Calculated properties

a shorted metal/Al0.75Y0.25N/metal structure ((0001)-oriented wurtzite film, Hf(0001) electrodes) (film 8 cation planes thick, ordered alloy, zigzag chains of the rarer cation, hcp Hf coherently strained to the film, one domain, plane 1 next to the interface the polarization points away from) was studied in r2SCAN+rVV10 (remark: not checked against measurements; the electrode is strained by up to 5.0%; an interface reacted), where its density of states at the Fermi level in cation plane 7 equals 0.031 per eV per cation and its density of states at the Fermi level in cation plane 8 equals 0.078 per eV per cation.
Within r2SCAN, an O atom (of a hydroxyl; neighbours Zn at 2.06 Å (which has 4 O), In at 2.28 Å (5 O), In at 2.38 Å (5 O); H at 0.981 Å; 0.98 Å from the defect) at interstitial H (charge +1; as a hydroxyl; nearest metals Zn at 2.4 Å, In at 2.7 Å, In at 2.7 Å, Zn at 2.9 Å and Zn at 3.0 Å) in amorphous InGaZnO_x (In/Ga/Zn molar ratio 2/1/3) (remark: such values missed their lab check; a learned potential made the glass) is found to have a quadrupole coupling C_Q of ¹⁷O of -5.68 MHz and a field-gradient asymmetry η of 0.55.
Within PBEsol, substitutional V on the Pt site at the 1/2⟨110⟩ 60° dislocation in Pt [No. 225] (slip vector 1/2⟨110⟩ on (111), line sense along ⟨110⟩, one defect per 8.3 Å of dislocation length) (remark: the same calculation in r2SCAN missed its lab check in other metals; only the best place tried, as it's hardly bound or is repelled) is found to have a binding energy to the dislocation (positive if they attract) of 0.01 eV.
Within PBEsol, the band of the O-H stretch of weakly hydrogen-bonded OH bonded to Al (one mode per cell) at the reacting site after the step O-H* + SiMe3(NMe2) → O-SiMe3* + HNMe2 on AlN(10-10) fully covered with Al–OH and N–H groups (one adsorbate per top-layer Al or N) (0.9 nm² per periodic cell) (remark: the product may have lower forms) is found to have a mean length of the stretching bonds of 0.974 Å.
Within r2SCAN, an additional tin atom in the amorphous Ta4N5 matrix (relaxed from the largest voids, site-averaged) (remark: this method missed its lab check; a learned potential made the glass; other atoms move most in some hops; an estimate, as the glass settled further at some sites; single hops understate the barrier to diffusion) is found to have a solution energy at the easiest hop's saddle (against bulk Sn) of 4.08 eV.
Within HSE06 on r2SCAN geometries, a Zn atom (bonded to 4 O; to 5 O without the defect; 3.69 Å from the defect) at an O vacancy with one H 2.1 Å away (charge +1; as H on metal; the missing O was bonded to 3 Ga; the metals nearest to the vacant site are Ga at 1.9 Å, Ga at 2.2 Å, Ga at 2.4 Å, Zn at 2.6 Å and Zn at 2.7 Å) in amorphous Ga-Zn oxide (Ga:Zn = 1:2) (remark: such values missed their lab check; a learned potential made the glass) is found to have a quadrupole coupling C_Q of ⁶⁷Zn of 16.8 MHz.
the reactant complex of the gas-phase protolysis Ti(N(CH3)2)3Cp + CH3OH → Ti(N(CH3)2)3(CH3O) + CpH (calculated as a singlet) was studied in ωB97X-D3(BJ), where its Ti-C distance (bond that the reaction breaks) equals 2.36 Å, its Ti-C Mayer bond order (bond that the reaction breaks) equals 1.92, its H-O distance (bond that the reaction breaks) equals 0.98 Å, its H-O Mayer bond order (bond that the reaction breaks) equals 0.90, its Ti-O distance (bond that the reaction forms) equals 3.75 Å and its Ti-O Mayer bond order (bond that the reaction forms) equals 0.07.
A Ta-on-C substitution (Ta_C) in 4H-SiC (4H polytype, Ta displaced from the quasi-cubic C site into a vacancy-interstitial-like configuration, q = +3) was studied in PBEsol (remark: from a small supercell, whose images affect the defect strongly), where its distance from Ta to Si (the 3rd nearest Si among the neighbors of Ta and of its starting site) equals 2.36 Å, its stretching force constant between Ta and Si (the 3rd nearest Si among the neighbors of Ta and of its starting site) equals 16.8 eV/Å², its distance from Ta to Si (the 4th nearest Si among the neighbors of Ta and of its starting site) equals 3.10 Å and its stretching force constant between Ta and Si (the 4th nearest Si among the neighbors of Ta and of its starting site) equals 0.4 eV/Å².
The reaction B-N + CH3OH → B-OCH3 + H-N of one molecule with one B-N bond in a-SiBCN containing 8 at.% H (Si28B24N54C8H10 cell) (at one representative 1.43 Å bond, attacked B coordinated to 2 N and 1 C, leaving N coordinated to 2 B and 1 Si at 107° and 120° to that bond) was studied in PBE0-D3(BJ) on r2SCAN+rVV10 geometries (remark: the glass is a bond-switching model; this glass's gap and easiest reactions may be those of defects; the attacked bond doesn't fully break), where its computed gap of the cell at Γ (in the product) equals 3.83 eV.
Within r2SCAN+rVV10, the ligand transfer F* + Ga(NMe2)3 → NMe2* + GaF(NMe2)2, which hands NMe2 to a top In atom (originally bonded to 3 O and 3 F) on fluorinated bixbyite In2O3(111) with 3.4 F/nm² (1.78 nm² slab cell) (remark: the reagent may bind far more strongly at the surface's O) is found to have a zero-point correction to the activation barrier (from the adsorbed state) of -0.03 eV and a zero-point correction to the adsorption energy before reaction of 0.01 eV.
A C–Li defect pair (C_O–Li_i) in alpha-quartz SiO2 (charge 0, spin 1/2, about C1 symmetry, nucleus: Si with 3 O at 1.60 to 1.66 Å and 1 C at 1.86 Å, part of the defect, 1.86 Å from the atom with the most spin) was studied in r2SCAN on HSE06 geometries, where its net spin on the atom (in its Voronoi cell) equals 0.010 electrons.
The band of the rock of NH2 bonded to Hf and Si (mixed with the twist of NH2 bonded to Hf and Si; one mode per cell) at the reacting site after the step N-H* + HfCl4 → N-HfCl3* + HCl on β-Si3N4(0001) covered with NH2 (6.0 nm⁻²) and NH (6.0 nm⁻²) (1.5 nm² per periodic cell) was studied in rev-vdW-DF2 (remark: not checked against measurements; the product may have lower forms), where its infrared intensity (per cell, field normal to the surface) equals 0.1 km/mol.
the reaction SiBr3Cl* → SiBr3* + Cl* on Si-terminated ZrSi2(021) (axes c < a < b) was studied in optB88-vdW//rev-vdW-DF2 (remark: the same calculation in rev-vdW-DF2 missed its lab check; DFT didn't follow the whole path), where its activation barrier from the adsorbed reactant equals 0.25 eV and its energy of the transition state relative to the gas-phase reactant equals -0.35 eV.
Within r2SCAN on r2SCAN+rVV10 geometries, the reaction Si-O + HBr → Si-Br + H-O of one molecule with one Si-O bond in amorphous La2Si2O7 (lowest found in a search over such bonds) (remark: the same calculation in r2SCAN+rVV10 missed its lab check on reaction energies; a learned potential made the glass; the search is unsure in glasses with a metal) is found to have a reaction energy (from the free gas and the empty glass, negative if favourable) of -0.15 eV.
An Au-on-Ge substitution (Au_Ge) in argutite (GeO2) (most stable configuration of each charge state) was studied in r2SCAN (remark: the supercell may bias an open shell's anisotropy; not checked against measurements), where its slope of the formation energy with tensile biaxial strain in the (001) plane (charge -1, Fermi level at the valence band top) equals -187 meV/% and its slope of the formation energy with tensile strain under uniaxial stress along [100] (charge -1, Fermi level at the valence band top) equals -50 meV/%.
Within HSE06//r2SCAN+rVV10, the reaction O(g) → O(surface) on Ge(111), with one Cl on each top Ge atom, after adsorbing 0.8 O per nm² (1.25 nm² cell) (remark: r2SCAN+rVV10 missed its lab check on metals; a rebuilt layer, which a real surface needn't reach) is found to have a mean reaction energy (from zero up to this coverage) of -4.02 eV.
a heterostructure of monolayer ZrSe2 on polar monolayer CuBiP2Se6 (√3×√3 supercell stacked on 1×1 with a 30° rotation, lattice mismatch taken up by the polar layer, whose dipole points away from the ZrSe2 on its side without Cu) was studied in HSE06 on r2SCAN+rVV10 geometries (remark: not checked against measurements), where its valence band maximum relative to the vacuum above (at Γ in the supercell's folded zone) equals -6.210 eV, its share of the valence band maximum on layer 1 from the bottom equals 0.00 %, its share of the valence band maximum on layer 2 from the bottom equals 100 %, its conduction band minimum relative to the vacuum above (at M in the supercell's folded zone) equals -5.002 eV, its share of the conduction band minimum on layer 1 from the bottom equals 2 % and its share of the conduction band minimum on layer 2 from the bottom equals 98 %.
SiH2Cl2 adsorbed on Ru/Si-terminated CsCl-type RuSi(110) precovered with 6.2 CO per nm² (slab cell with a surface area of 0.97 nm²) was studied in r2SCAN+rVV10//rev-vdW-DF2 (remark: the same calculation in rev-vdW-DF2 missed its lab check on clean surfaces; an adsorbed state may be short-lived; it may split as it lands), where its change in adsorption energy from the clean surface (positive if weaker) equals 0.60 eV.
A Sc–N defect pair (Sc_Ga–N_i) in alpha-GaN (charge q = +1, electron spin 1, symmetry ≈ Cs) was studied in PBEsol on HSE06 geometries (remark: such values missed their lab check; not corrected for spin contamination; values under 150 MHz may be the supercell's), where its zero-field splitting D (spin-spin part only) equals 14809 MHz and its size of the zero-field splitting E (spin-spin part only) equals 53 MHz.
Within HSE06, a Si atom (bonded to 1 P at 2.29 Å and 3 Si at 2.35 to 2.40 Å; bonded to the added P; 1.8 Å into the Si0.5Ge0.5 from the Si0.5Ge0.5/SiO2 interface at the channel's upper face) at a Si dangling bond (backed by one Ge, one O and one Si) with P in place of the Si (charge 0; 0.5 Å into the Si0.5Ge0.5 from the Si0.5Ge0.5/SiO2 interface at the channel's upper face) in a stack of HfO2/SiO2 dielectric stack on the (001) surface of Si0.5Ge0.5 constrained in plane to the Si lattice constant (remark: one small model of the interface; the alloy is an ordered stand-in) is found to have an intrinsic-atomic-orbital (IAO) charge of Si (ground state) of -0.04 e.
A W atom (bonded to 4 N, and to Ru of the surface) of intact adsorbed W(NtBu)2(NMe2)2 on uncovered (0001) face of ruthenium (adsorption density 0.63 nm⁻²) was studied in RPBE ΔSCF on r2SCAN+rVV10 geometries (remark: its lab check passed, but had no case like this; partly dissociated, with a bond stretched by over 18%; its calibration, in a metal, may not carry over; at best metastable, as a reacted form is lower; less sure for a transition metal in a compound), where its core-level W 4f7/2 binding energy (from the Fermi level, calibrated to one measured line) equals 32.20 eV.
Within ωB97X-D3(BJ), the gas-phase silylation ScBr3 + SiH2Cl2 → Sc(SiHCl2)Br2 + HBr (remark: a species has a lower isomer; an atom bridges the metal and another atom in the product) is found to have a Sc-Si distance (new bond in the first product) of 2.61 Å, a Sc-Si Mayer bond order (new bond in the first product) of 0.73 and a Hirshfeld charge on the Sc in the first product of 0.43 e.
One Ne atom in amorphous Zr2Al2O7 (at one cell's bottleneck, in a ring of 2 Al, 3 Zr and 5 O atoms, centred 1.5 Å from the nearest atom of the undisturbed glass, closest contact Ne to O 2.22 Å) was studied in r2SCAN on r2SCAN+rVV10 geometries (remark: not checked against measurements; a learned potential made the glass; bonds of the glass change), where its barrier to permeation (highest point of the easiest path through the glass, relative to the free gas) equals 3.43 eV and its barrier to diffusion (highest point of the easiest path through the glass, relative to the lowest site) equals 2.39 eV.
A Ga atom (bonded to 4 O; 3.97 Å from the defect) at an O vacancy holding one H (charge -1; as H on metal; the missing O was bonded to 1 Ga and 2 Zn; nearest metals Zn at 1.2 Å, Zn at 1.8 Å, Ga at 1.9 Å, Zn at 3.3 Å and Ga at 3.8 Å) in a-InGaZnO4 (low density, 5.53 g/cc) was studied in LAK on r2SCAN geometries (remark: such values missed their lab check; a learned potential made the glass; it may ionize in a larger cell; metals trap two of the electrons, and in HSE06 such forms are almost never as stable as charge +1), where its quadrupole coupling C_Q of ⁷¹Ga equals -16.1 MHz.
The reaction La-O + H2 → La-H + H-O of one molecule with one La-O bond in amorphous LaAlO3 (at one 2.5 Å bond picked as typical, with the attacked La bonded to 8 O, and the leaving O to 1 Al and 3 La at angles of 92°, 98° and 104° to the bond, before the molecule comes) was studied in r2SCAN+rVV10 (remark: a learned potential made the glass), where its Bader charge of the attacked La equals 2.16 e and its Bader charge of the leaving O equals -1.51 e.
Within rev-vdW-DF2, the reaction Ir(acac)(CO)2* → Ir(CO)2* + acac* on Ir(111) precovered with 3.7 NH per nm² (1.61 nm² cell, acac: acetylacetonate) (remark: the layer has a lower arrangement that the search missed; the barrier may be far too high, as the path may not begin at the reactant's lowest pose; the layer rearranges into a higher form than its reference, and a lower one may exist; the search may have missed a lower arrangement of the layer; DFT didn't follow the whole path) is found to have a Ir-O distance in the transition state (breaking bond) of 2.50 Å, a magnitude of the transition state's imaginary frequency (rigid slab) of 46 cm-1, a net Bader charge on the adsorbate in the transition state of -0.62 e and a zero-point correction to the forward barrier of -0.07 eV.
Within HSE06 + one-dimensional multiphonon theory, H in an interstitial position (H_i) in zincblende BAs (net spin moment: 0 μB for charge +1, 1 μB for charge 0) (remark: other routes probably dominate; such values missed their lab check badly, and real capture can be far faster) is found to have a direct multiphonon capture cross-section at 300 K (hole capture at charge 0) of 2.5e-20 cm², a direct multiphonon capture cross-section at 150 K (hole capture at charge 0) of 3.8e-21 cm², a direct multiphonon capture cross-section at 450 K (hole capture at charge 0) of 1.3e-19 cm², a direct multiphonon capture coefficient at 300 K (hole capture at charge 0) of 4.3e-13 cm³/s and an activation energy of the capture cross-section near 300 K (hole capture at charge 0) of 0.10 eV.
the third intermediate in breaking the Si-N bond of the silicon nitride model cluster Si(NHSiH3)(NH2)2-NHSiH3 with H2F3⁻ ions in water (3 further explicit waters, etchant at 1 mol/L, associative path; at this point: adduct) was studied in ωB97M-V/SMD//B3LYP-D4, where its Si-N Wiberg bond order (bond to the leaving group) equals 0.62, its intrinsic atomic orbital charge on the central Si equals 1.78 e and its intrinsic atomic orbital charge on the leaving N equals -1.17 e.
An Au-on-Al substitution (Au_Al) in ordered Ga0.125Al0.875N [No. 8] (ordered compound, not a random alloy, Wyckoff site 2a, 4 × N at d_avg = 1.90 Å) was studied in DD-RSH-CAM (remark: a further charge may be stable), where its lowest stable charge equals -2 e.
gaseous Ni(OAc)2 (name: bis(acetato)nickel) was studied in G0W0@ωB97X-D3(BJ)//ωB97X-D3(BJ) (remark: not checked against measurements; a ground state's spin is unsure), where its binding energy of occupied level 19 (counted from the highest, with levels of like energy grouped) equals 14.6 eV, its binding energy of occupied level 20 (counted from the highest, with levels of like energy grouped) equals 14.6 eV, its binding energy of occupied level 21 (counted from the highest, with levels of like energy grouped) equals 14.6 eV, its binding energy of occupied level 22 (counted from the highest, with levels of like energy grouped) equals 16.2 eV, its binding energy of occupied level 23 (counted from the highest, with levels of like energy grouped) equals 16.4 eV and its binding energy of occupied level 24 (counted from the highest, with levels of like energy grouped) equals 16.5 eV.
An F atom (in C2F3O2; bonded to C; one of 3 alike) of reacted CF3COOH (split into C2F3O2 (on Zr) and H (on O)) on bare monoclinic ZrO2(-111) (coverage 0.75 per nm²) was studied in r2SCAN ΔSCF on r2SCAN+rVV10 geometries (remark: not checked against measurements; other products may be lower), where its core-level F 1s binding-energy shift (relative to F bonded to C in gaseous CF3COOH) equals -1.55 eV, its initial-state part of the F 1s shift (relative to F bonded to C in gaseous CF3COOH) equals -0.47 eV and its final-state (screening) part of the F 1s shift (relative to F bonded to C in gaseous CF3COOH) equals -1.08 eV.
the gas-phase ligand exchange Rh(hfac)(CO)2 + AlH(CH3)2 → RhH(CO)2 + Al(hfac)(CH3)2 (hfac: hexafluoroacetylacetonate) was studied in r2SCAN-D4//ωB97X-D3(BJ) (remark: not checked against measurements), where its transition-state enthalpy at 298 K (relative to the separated reactants, singlet path, step 1 of 2) equals -30.7 kJ/mol.